Calculations on the Ag-Pt compound Ag₂Pt₅ (space group I4/mmm) with PET-MAD-S 1.6 (machine-learned potential) yield a Voigt–Reuss–Hill shear modulus of 39.03 GPa, a Hill Young's modulus E_H of 108.6 GPa, a C11 of 245.0 GPa, a C12 of 117.3 GPa, a C13 of 140.9 GPa and a C33 of 208.3 GPa.

Calculations on Ac1 Cs1 S1 Se1 (space group R3m) with AM05 yield an average volume per atom of 36.4 Å³ per atom.

Calculations on Ga2 S1 Se2 (space group I4₁md) with PBEsol (remark: without LO-TO splitting) yield a highest optical phonon frequency at Γ of 375 cm-1.

With WC, we obtain for cadmium zinc oxide (CdZn₃O₄) (space group R3̄m) a m_e* of 0.17 m0.